Fe3Mn (space group Pmma), +1.5% axial strain in the [100] direction by r2SCAN → magnetic moment per atom 2.9 μB per atom
CoCu3 (space group Cmcm), ↑↑↓↓ spin order by r2SCAN → magnetic moment per atom 0.0 μB per atom
CuLa2N3 (space group Immm) by LDA → magnetic moment per atom 0.0 μB per atom
Rh2O3(II)-type iron(III) oxide (space group Pbcn) by vdW-DF2 → magnetic moment per atom 1.6 μB per atom [lab value: Fe2O3 (γ (cubic, spinel type), Fd-3m): saturation moment per atom 0.478 μB (at saturation)]